First-principles data

gaseous ZnEtF⁺ (doublet, cation of: ethylfluorozinc) was studied in ωB97X-D3(BJ), where its zero-point energy equals 1.729 eV.